amorphous GaZnO_x (Ga/Zn = 5/1), Ga atom (bonded to 4 O; 3.11 Å from the defect) at interstitial H (charge -1; as a hydroxyl; nearest metals Ga at 2.3 Å, Ga at 2.4 Å, Ga at 2.4 Å, Zn at 2.7 Å and Ga at 3.1 Å); r²SCAN (remark: not checked against measurements; a learned potential made the glass; metals trap two of the electrons; includes a lasting rearrangement of the glass; without the cell's charged background, about 0.2 eV higher per unit of positive charge; with the core hole its sign may differ); initial-state Ga 1s binding-energy shift (relative to its element's mean in the defect-free film) -0.20 eV; initial-state Ga 1s binding-energy shift (relative to the same atom without the defect) -0.34 eV